Relaxed structures from a DFT study of B on Ge's site next to a vacancy of Si in SiGe (F-43m); an ordered alloy

They can include metastable forms, forms that only their symmetry keeps from distorting, and reference structures, such as a clean host or a free molecule. Many lattices were held, and may come from another functional. Learned potentials proposed many of the starting structures, and made any amorphous part.

A supercell with the defect (1 B, 31 Ge and 31 Si atoms, net moment 1 μB), relaxed in r2SCAN:
63
Lattice="-0.0001 0 -11.0936 11.0935 0 0.0001 0 -11.0935 0" pbc="T T T"
Ge 8.334 -8.31 -11.08
Ge 2.763 -2.788 -11.08
Ge 8.309 -2.763 -11.071
Ge 5.549 -0.002 -11.091
Si 1.408 -9.689 -9.708
Si 6.944 -9.703 -9.705
Si 4.14 -6.952 -9.706
Si 9.736 -6.923 -9.677
Si 1.377 -4.19 -9.675
Si 6.952 -4.176 -9.669
Si 4.157 -1.398 -9.704
Si 9.723 -1.405 -9.669
Ge 8.354 -11.063 -8.317
Ge 5.551 -8.322 -8.325
Ge 0.133 -8.209 -8.307
Ge 2.657 -5.683 -8.301
Ge 8.372 -5.542 -8.252
Ge 5.515 -2.809 -8.316
Ge 11.089 -2.824 -8.253
Ge 2.776 -0.004 -8.325
Si 4.161 -9.707 -6.946
Si 9.79 -9.62 -6.923
Si 6.932 -6.93 -6.937
Si 4.073 -4.243 -6.922
Si 1.384 -1.384 -6.937
Si 6.941 -1.394 -6.925
Si 9.819 -4.27 -6.749
Ge 2.788 -8.334 -5.56
Ge 0.006 -11.083 -5.544
Ge 8.375 -8.249 -5.548
Ge 5.537 -5.552 -5.544
Ge 2.703 -2.827 -5.549
Ge 8.328 -2.781 -5.531
Ge 5.55 -0.003 -5.546
B 10.783 -5.235 -5.239
Si 9.824 -6.757 -4.283
Si 1.212 -4.278 -4.283
Si 1.382 -9.682 -4.169
Si 6.959 -9.676 -4.179
Si 4.138 -6.929 -4.168
Si 6.918 -4.15 -4.155
Si 4.129 -1.411 -4.179
Si 9.698 -1.371 -4.155
Ge 8.313 -11.074 -2.77
Ge 5.552 -8.317 -2.787
Ge 11.084 -8.255 -2.819
Ge 2.709 -5.537 -2.819
Ge 8.328 -5.524 -2.782
Ge 5.527 -2.766 -2.77
Ge 11.07 -2.783 -2.783
Ge 2.769 -0.004 -2.787
Si 4.174 -9.721 -1.413
Si 9.713 -9.671 -1.405
Si 1.384 -6.93 -1.386
Si 6.941 -6.939 -1.392
Si 4.124 -4.166 -1.405
Si 9.693 -4.146 -1.376
Si 1.392 -1.395 -1.393
Si 6.931 -1.385 -1.383
Ge 2.792 -8.338 -0.035
Ge 5.547 -5.535 -0.002
Ge 11.085 -5.537 -0.003
Ge 11.081 0 -0.003

A supercell with the defect (1 B, 31 Ge and 31 Si atoms, net moment 1 μB), relaxed in PBEsol:
63
Lattice="-0.0001 0 -11.0936 11.0935 0 0.0001 0 -11.0935 0" pbc="T T T"
Ge 11.083 -11.091 -11.092
Ge 8.349 -8.314 -11.076
Ge 5.545 -5.536 -11.092
Ge 11.091 -5.544 -11.088
Ge 2.768 -2.802 -11.077
Ge 8.315 -2.768 -11.074
Si 1.404 -9.696 -9.697
Si 6.954 -9.711 -9.711
Si 4.15 -6.951 -9.697
Si 6.958 -4.178 -9.67
Si 4.164 -1.406 -9.711
Si 9.725 -1.411 -9.67
Si 9.762 -6.925 -9.645
Si 1.378 -4.214 -9.646
Ge 8.349 -11.076 -8.315
Ge 5.564 -8.33 -8.331
Ge 5.529 -2.802 -8.315
Ge 2.784 -0.017 -8.331
Ge 0.159 -8.241 -8.242
Ge 2.696 -5.704 -8.244
Ge 8.378 -5.539 -8.246
Ge 11.086 -2.831 -8.246
Si 4.15 -9.696 -6.952
Si 9.761 -9.645 -6.926
Si 6.933 -6.933 -6.934
Si 4.098 -4.214 -6.926
Si 1.386 -1.386 -6.934
Si 6.938 -1.39 -6.932
Si 9.829 -4.282 -6.744
Ge 2.695 -8.242 -5.706
Ge 5.545 -11.091 -5.537
Ge 11.091 -11.087 -5.545
Ge 8.378 -8.245 -5.54
Ge 5.541 -5.544 -5.545
Ge 2.699 -2.83 -5.54
Ge 8.33 -2.783 -5.535
B 10.784 -5.235 -5.237
Si 9.829 -6.743 -4.283
Si 1.197 -4.281 -4.282
Si 6.958 -9.669 -4.179
Si 1.378 -9.645 -4.215
Si 4.098 -6.925 -4.215
Si 6.924 -4.151 -4.151
Si 4.123 -1.411 -4.179
Si 9.697 -1.377 -4.151
Ge 2.768 -11.076 -2.803
Ge 8.315 -11.073 -2.769
Ge 5.529 -8.314 -2.803
Ge 11.086 -8.245 -2.832
Ge 2.699 -5.539 -2.832
Ge 8.33 -5.534 -2.784
Ge 5.527 -2.768 -2.769
Ge 11.081 -2.783 -2.783
Si 4.164 -9.711 -1.407
Si 9.725 -9.669 -1.411
Si 1.387 -6.933 -1.386
Si 6.938 -6.932 -1.391
Si 4.123 -4.178 -1.411
Si 9.698 -4.151 -1.378
Si 1.385 -1.39 -1.391
Si 6.932 -1.385 -1.386
Ge 2.784 -8.33 -0.017
Ge 5.549 -0.002 -0.003

A supercell with the defect (1 B, 31 Ge and 31 Si atoms, net moment 1 μB), relaxed in RPBE:
63
Lattice="-0.0001 0 -11.0936 11.0935 0 0.0001 0 -11.0935 0" pbc="T T T"
Ge 11.084 -11.086 -11.087
Ge 8.354 -8.313 -11.073
Ge 5.541 -5.537 -11.088
Ge 11.092 -5.545 -11.087
Ge 2.767 -2.806 -11.074
Ge 8.315 -2.768 -11.073
Si 1.404 -9.688 -9.69
Si 6.955 -9.711 -9.712
Si 4.143 -6.951 -9.69
Si 6.959 -4.18 -9.669
Si 4.165 -1.408 -9.712
Si 9.727 -1.411 -9.669
Si 9.771 -6.927 -9.637
Si 1.381 -4.223 -9.639
Ge 8.354 -11.072 -8.313
Ge 5.564 -8.331 -8.332
Ge 5.526 -2.806 -8.314
Ge 2.785 -0.017 -8.332
Ge 0.191 -8.213 -8.214
Ge 2.669 -5.735 -8.217
Ge 8.38 -5.54 -8.246
Ge 11.088 -2.833 -8.246
Si 4.142 -9.688 -6.952
Si 9.771 -9.637 -6.928
Si 6.933 -6.934 -6.934
Si 4.091 -4.223 -6.928
Si 1.387 -1.386 -6.934
Si 6.936 -1.389 -6.933
Si 9.833 -4.286 -6.744
Ge 2.667 -8.214 -5.738
Ge 5.54 -11.086 -5.538
Ge 11.092 -11.086 -5.545
Ge 8.381 -8.245 -5.541
Ge 5.54 -5.545 -5.546
Ge 2.699 -2.833 -5.541
Ge 8.331 -2.784 -5.537
B 10.793 -5.246 -5.247
Si 9.833 -6.744 -4.287
Si 1.197 -4.286 -4.287
Si 6.958 -9.668 -4.181
Si 1.381 -9.637 -4.224
Si 4.09 -6.928 -4.225
Si 6.923 -4.151 -4.151
Si 4.122 -1.411 -4.181
Si 9.697 -1.376 -4.151
Ge 2.766 -11.072 -2.807
Ge 8.315 -11.072 -2.768
Ge 5.526 -8.313 -2.808
Ge 11.088 -8.245 -2.834
Ge 2.699 -5.54 -2.834
Ge 8.331 -5.537 -2.785
Ge 5.526 -2.768 -2.769
Ge 11.084 -2.784 -2.784
Si 4.165 -9.711 -1.409
Si 9.727 -9.668 -1.412
Si 1.387 -6.934 -1.387
Si 6.936 -6.933 -1.39
Si 4.122 -4.18 -1.412
Si 9.698 -4.151 -1.377
Si 1.386 -1.389 -1.39
Si 6.933 -1.385 -1.386
Ge 2.785 -8.331 -0.018
Ge 5.55 -0.002 -0.003
